Crystal; Symmetry; Case; Functional; Remark; Result; experiment
GaP; F-43m; on the lattice of InP; PBEsol+D3; doubtful: so small a gap may close between the k-points; computed band gap E_g 0.06 eV; unstrained GaP (zinc blende, F-43m): band gap 2.26 eV (indirect)
Cd2ZnTe3; Imm2; -; PW91; -; directionally averaged hole effective mass (harmonic mean) 0.174 m₀; -
Ag5PS4Cl2; Amm2; -; PET-MAD-S 1.6 (machine-learned potential); -; heat of formation -0.42 eV per atom; -
Cd3ZnS3Se; Pm; +2.25% [010] uniaxial strain, lateral dimensions fixed; HSE06; -; computed band gap E_g 2.17 eV; -